Q: What does r²SCAN+rVV10 give for Y-doped polar orthorhombic Hf0.5Zr0.5O2 (Pca2₁) with Y on 6.25% of cation sites and charge-compensating vacancies on 1.56% of O sites (in-plane lattice fixed to the polar phase's (001) plane at -1% biaxial strain, most stable orientation of this phase, one Hf15Zr15Y2O63 special quasirandom structure)?
A: The volume per cation is 33.41 Å^3 and the average biaxial film stress σf (compressive negative) is -4.7 GPa.

Q: What does r²SCAN+rVV10 give for wurtzite AlN with Y on 16.7% of the cation sites ((0001) film at +3% biaxial strain, one quasi-random Al40Y8N48 cell, uniform polarization reversal through the layered hexagonal structure)?
A: The transition-state cell volume normalized per cation site is 21.41 Å^3, the c/a ratio at the saddle point is 1.351 and the calculated energy band gap (at the transition state) is 2.47 eV.

Q: What does r²SCAN+rVV10 give for the polar Pca2₁ phase of Hf0.5Zr0.5O2 with 6.25 cat.% Si ((001) film, -3% biaxial strain, Hf15Zr15Si2O64 SQS cell, homogeneous polarization switching via the tetragonal phase)?
A: The transition-state cell volume normalized per cation site is 32.06 Å^3 and the calculated energy band gap (at the transition state) is 4.76 eV.

Task: estimate the r²SCAN+rVV10 result for wurtzite AlN with 16.7% Ca and 16.7% Zr on the cation sublattice (zero external stress, random alloy modelled by one Al32Ca8Zr8N48 SQS).
Answer: volume per cation 24.35 Å^3, c/a ratio 1.557 and average internal parameter u 0.3902

Task: estimate the r²SCAN+rVV10 result for polar orthorhombic (Pca21) HfO2 with Ce on 12.5% of the cation sites (stress-free, one quasi-random Hf28Ce4O64 cell, uniform polarization reversal through the tetragonal structure).
Answer: transition-state cell volume normalized per cation site 34.05 Å^3 and calculated energy band gap (at the transition state) 2.52 eV

Task: estimate the r²SCAN+rVV10 result for wurtzite-structure GaN with 16.7% of its cation sites occupied by Sc (zero external stress, single Ga40Sc8N48 SQS cell, lowest-lying free (unconstrained) switching path found, 48-f.u. cell).
Answer: transition-state cell volume normalized per cation site 24.06 Å^3, c/a ratio at the saddle point 1.616 and calculated energy band gap (at the transition state) 2.39 eV

Q: What does r²SCAN+rVV10 give for the polar Pca2₁ phase of Hf0.5Zr0.5O2 with 18.8 cat.% Ce (zero stress, single Hf13Zr13Ce6O64 SQS, homogeneous polarization switching via the tetragonal phase)?
A: The transition-state cell volume normalized per cation site is 34.84 Å^3 and the calculated energy band gap (at the transition state) is 2.40 eV.

Q: What does r²SCAN+rVV10 give for Gd,F-codoped polar orthorhombic ZrO2 (Pca2₁) with Gd on 6.25% of cation sites and F on 3.12% of anion sites (zero stress, single Zr30Gd2O62F2 SQS, homogeneous polarization switching via the tetragonal phase) (remark: 4f levels left out)?
A: The transition-state cell volume normalized per cation site is 34.43 Å^3 and the calculated energy band gap (at the transition state) is 4.64 eV.

Q: What does r²SCAN+rVV10 give for wurtzite-structure Al0.67Sc0.33N with 8.33% of its cation sites occupied by B (film orientation (0001), biaxial strain 0%, one Al28Sc16B4N48 SQS, switching path: uniform, via layered hexagonal)?
A: The transition-state cell volume normalized per cation site is 20.52 Å^3, the c/a ratio at the saddle point is 1.386 and the calculated energy band gap (at the transition state) is 1.83 eV.

Q: What does r²SCAN+rVV10 give for Ba-doped polar orthorhombic Hf0.5Zr0.5O2 (Pca2₁) with Ba on 3.12% of cation sites and charge-compensating vacancies on 1.56% of O sites (zero external stress, random alloy modelled by one Zr16Hf15BaO63 SQS)?
A: The volume per cation is 33.83 Å^3 and the mean polar displacement of the anions from their fluorite sites is 0.288 Å.

Q: What does r²SCAN+rVV10 give for the polar Pca2₁ phase of HfO2 with 6.25 cat.% Si ((111) film, -1% biaxial strain, Hf30Si2O64 SQS cell, homogeneous polarization switching via the tetragonal phase) (remark: the tetragonal structure is distorted)?
A: The transition-state cell volume normalized per cation site is 33.03 Å^3 and the calculated energy band gap (at the transition state) is 4.86 eV.

Task: estimate the r²SCAN+rVV10 result for antipolar orthorhombic (Pbca) ZrO2 doped with 9.38 cat.% Ca, charge-compensated by oxygen vacancies on 4.69% of the O sites (zero external stress, random alloy modelled by one Zr29Ca3O61 SQS).
Answer: volume per cation 34.14 Å^3

Q: What does r²SCAN+rVV10 give for w-Al0.75Sc0.25N with 6.25% Ge and 2.08% compensating vacancies on the cation sublattice (zero external stress, random alloy modelled by one Al32Sc12Ge3N48 SQS)?
A: The volume per cation is 22.57 Å^3, the c/a ratio is 1.555 and the average internal parameter u is 0.3926.

Q: What does r²SCAN+rVV10 give for polar orthorhombic (Pca21) Hf0.5Zr0.5O2 with Ga on 6.25% of the cation sites and F on 3.12% of the anion sites (stress-free, one quasi-random Hf15Zr15Ga2O62F2 cell, lowest unconstrained path found for polarization reversal in 32 formula units)?
A: The transition-state cell volume normalized per cation site is 33.60 Å^3 and the calculated energy band gap (at the transition state) is 4.64 eV.

Task: estimate the r²SCAN+rVV10 result for Hf0.5Zr0.5O2 in the antipolar Pbca structure, dual-substituted on the cation sublattice with 9.38% Y and 9.38% P (zero external stress, random alloy modelled by one Hf13Zr13Y3P3O64 SQS).
Answer: volume per cation 34.40 Å^3

Task: estimate the r²SCAN+rVV10 result for w-Al0.75Sc0.25N with 6.25% O on the anion sublattice and 2.08% compensating vacancies on the cation sublattice ((0001) epitaxial film, 0% biaxial strain, alloy modeled by one Al35Sc12N45O3 SQS).
Answer: volume per cation 22.46 Å^3, c/a ratio 1.552, average internal parameter u 0.3931 and average biaxial film stress σf (compressive negative) 0.0 GPa

Q: What does r²SCAN+rVV10 give for polar orthorhombic (Pca21) Hf0.5Zr0.5O2 with W on 6.25% of the cation sites and compensating vacancies on 3.12% of the cation sites (stress-free, one quasi-random Zr15Hf14W2O64 cell, uniform polarization reversal with oxygen crossing the cation planes, through Pbcm)?
A: The transition-state cell volume normalized per cation site is 32.61 Å^3 and the calculated energy band gap (at the transition state) is 2.77 eV.

Q: What does r²SCAN+rVV10 give for wurtzite AlN with Y on 16.7% of the cation sites (stress-free, one quasi-random Al40Y8N48 cell, lowest unconstrained path found for polarization reversal in 48 formula units)?
A: The transition-state cell volume normalized per cation site is 23.16 Å^3, the c/a ratio at the saddle point is 1.578 and the calculated energy band gap (at the transition state) is 3.51 eV.

Q: What does r²SCAN+rVV10 give for Ce-substituted polar orthorhombic HfO2 (12.5% of cation sites) with plane-by-plane dopant filling of adjacent cation planes normal to the Pca2_1 c axis (Hf28Ce4O64 cell at its equilibrium lattice parameters)?
A: The volume per cation is 34.13 Å^3 and the mean polar displacement of the anions from their fluorite sites is 0.267 Å.

Task: estimate the r²SCAN+rVV10 result for polar orthorhombic (Pca21) HfO2 with uncompensated vacancies on 1.56% of the O sites ((001) film at -2% biaxial strain, Hf32O63 cell, uniform polarization reversal with the polar and spacer layers swapping roles).
Answer: transition-state cell volume normalized per cation site 32.19 Å^3 and calculated energy band gap (at the transition state) 2.00 eV

Q: What does r²SCAN+rVV10 give for the polar Pca2₁ phase of Hf0.5Zr0.5O2 with 6.25 cat.% Gd and 6.25 cat.% Ta (zero stress, single Hf14Zr14Gd2Ta2O64 SQS, homogeneous polarization switching via the tetragonal phase) (remark: 4f levels left out)?
A: The transition-state cell volume normalized per cation site is 33.92 Å^3 and the calculated energy band gap (at the transition state) is 4.32 eV.

Task: estimate the r²SCAN+rVV10 result for lanthanum-doped Hf0.5Zr0.5O2, monoclinic P21/c polymorph, 6.25% cation-site substitution, 1.56% of O sites vacant as compensation (in-plane lattice fixed to the polar phase's (111) plane at -3% biaxial strain, most stable orientation of this phase, one Hf15Zr15La2O63 special quasirandom structure).
Answer: volume per cation 34.24 Å^3 and average biaxial film stress σf (compressive negative) -6.4 GPa

Task: estimate the r²SCAN+rVV10 result for wurtzite AlN with Sr on 8.33% of the cation sites and Sn on 8.33% of the cation sites (stress-free, one quasi-random Al40Sr4Sn4N48 cell).
Answer: volume per cation 22.81 Å^3, c/a ratio 1.601 and average internal parameter u 0.3823

Q: What does r²SCAN+rVV10 give for Sc-doped polar orthorhombic Hf0.5Zr0.5O2 (Pca2₁) with Sc on 6.25% of cation sites and charge-compensating vacancies on 1.56% of O sites (biaxially strained (+1%) (111) film, single Hf15Zr15Sc2O63 SQS, coherent polarization reversal, O-crossing path through Pbcm (cation planes traversed))?
A: The transition-state cell volume normalized per cation site is 33.39 Å^3 and the calculated energy band gap (at the transition state) is 3.88 eV.

Q: What does r²SCAN+rVV10 give for wurtzite-structure AlN with 16.7% of its cation sites occupied by In (film orientation (0001), biaxial strain 0%, one Al40In8N48 SQS, switching path: uniform, via layered hexagonal)?
A: The transition-state cell volume normalized per cation site is 20.29 Å^3, the c/a ratio at the saddle point is 1.468 and the calculated energy band gap (at the transition state) is 2.94 eV.

Q: What does r²SCAN+rVV10 give for the polar Pca2₁ phase of Hf0.5Zr0.5O2 with 6.25 cat.% Ce (biaxially strained (+2%) (111) film, single Hf15Zr15Ce2O64 SQS, coherent polarization reversal, O-crossing path through Pbcm (cation planes traversed))?
A: The transition-state cell volume normalized per cation site is 34.16 Å^3 and the calculated energy band gap (at the transition state) is 2.28 eV.

Q: What does r²SCAN+rVV10 give for polar orthorhombic (Pca21) ZrO2 with Si on 3.12% of the cation sites and uncompensated vacancies on 3.12% of the O sites (stress-free, one quasi-random Zr31SiO62 cell, uniform polarization reversal with the polar and spacer layers swapping roles)?
A: The transition-state cell volume normalized per cation site is 33.74 Å^3 and the calculated energy band gap (at the transition state) is 1.33 eV.

Q: What does r²SCAN+rVV10 give for o-Hf0.5Zr0.5O2 (Pca2₁, polar) (in-plane lattice fixed to the polar phase's (111) plane at 0% biaxial strain, most stable orientation of this phase, one Hf16Zr16O64 special quasirandom structure)?
A: The volume per cation is 33.50 Å^3 and the average biaxial film stress σf (compressive negative) is 0.0 GPa.

Task: estimate the r²SCAN+rVV10 result for w-Al0.67Sc0.33N with 18.8% Si and 6.25% compensating vacancies on the cation sublattice (zero external stress, random alloy modelled by one Al20Sc16Si9N48 SQS).
Answer: volume per cation 22.47 Å^3, c/a ratio 1.495 and average internal parameter u 0.4048

Q: What does r²SCAN+rVV10 give for Ga-doped polar orthorhombic Hf0.5Zr0.5O2 (Pca2₁) with Ga on 6.25% of cation sites and charge-compensating vacancies on 1.56% of O sites (in-plane lattice fixed to the polar phase's (111) plane at +1% biaxial strain, most stable orientation of this phase, one Hf15Zr15Ga2O63 special quasirandom structure)?
A: The volume per cation is 33.67 Å^3 and the average biaxial film stress σf (compressive negative) is 2.8 GPa.

Q: What does r²SCAN+rVV10 give for antipolar orthorhombic ZrO2 (Pbca) with 3.12 cat.% La, 3.12 cat.% Y and charge-compensating oxygen vacancies (1.56% of O sites) (zero external stress, random alloy modelled by one Zr30LaYO63 SQS)?
A: The volume per cation is 34.10 Å^3.

Task: estimate the r²SCAN+rVV10 result for antipolar orthorhombic (Pbca) ZrO2 doped with 3.12 cat.% Mg, charge-compensated by oxygen vacancies on 1.56% of the O sites (in-plane lattice fixed to the polar phase's (111) plane at +1% biaxial strain, most stable orientation of this phase, one Zr31MgO63 special quasirandom structure).
Answer: volume per cation 34.19 Å^3 and average biaxial film stress σf (compressive negative) 5.0 GPa